{"formula": "Br2Cs5F2H", "sg": "C2/m, no. 12", "xc": "r2SCAN", "cell volume per atom [Å^3/atom]": 35.9}
{"formula": "Be3MgS2Te2", "sg": "Amm2, no. 38", "xc": "r2SCAN", "electron band mass [m_0]": 0.37}
{"formula": "La3P3Se2Sr3Te", "sg": "Cm, no. 8", "xc": "PBEsol", "bulk modulus B [GPa]": 55}
{"formula": "As2CdCs2Mg", "sg": "P-4m2, no. 115", "xc": "PBEsol", "remark": "doubtful", "orientationally averaged electronic relative permittivity εr,∞": 9.032, "directionally averaged long-wavelength refractive index": 3.005}
{"formula": "GaAlN2", "sg": "P4/nmm", "xc": "PBEsol", "cell volume per atom [Å^3/atom]": 8.9}
{"formula": "CsKScBiTe4", "sg": "P2/m", "xc": "SCAN", "alloy formation enthalpy from the P2/m parent compounds K2ScBiTe4 and Cs2ScBiTe4 [meV atom⁻¹]": 3.015}
{"formula": "CZr", "sg": "P6/mmm, no. 191", "xc": "HSE06", "average DOS within approximately ±0.2 eV of the Fermi level [states/eV per atom]": 0.375}
{"formula": "Re2S5TeW", "sg": "P3m1, no. 156", "xc": "r²SCAN+rVV10", "formation energy [eV per atom]": -0.48}
{"formula": "CdHfN2", "sg": "R-3m, no. 166", "case": "(0001) plane strained biaxially by -0.8%", "xc": "r2SCAN", "lowest optical-branch frequency at the BZ center (negative for an imaginary mode) [cm^-1]": 67.39, "orientationally averaged electronic relative permittivity εr,∞": 8.434, "directionally averaged long-wavelength refractive index": 2.904}
{"formula": "BeMg3STe3", "sg": "R3m, no. 160", "xc": "PBEsol", "elastic constant C13 [GPa]": 28.71, "elastic constant C33 [GPa]": 75.30, "elastic constant C44 [GPa]": 15.32, "VRH Poisson's ratio": 0.335, "longitudinal sound velocity vl (polycrystalline) [km s⁻¹]": 4.260, "vt (polycrystal) [km s⁻¹]": 2.123}
{"formula": "IrMo2Pd5", "sg": "Amm2, no. 38", "case": "+1.12% shear deformation between [100] and [001]", "xc": "r2SCAN", "average DOS within approximately ±0.2 eV of the Fermi level [states/eV per atom]": 0.725, "energy relative to the unstrained structure [meV atom⁻¹]": 0.428, "tangential stress [GPa]": 0.833}
{"formula": "Ag4AuCu", "sg": "C2/m, no. 12", "xc": "MACE-MPA-0 (machine-learned potential)", "maximum zone-centre vibrational frequency of the computational cell [cm^-1]": 163.4}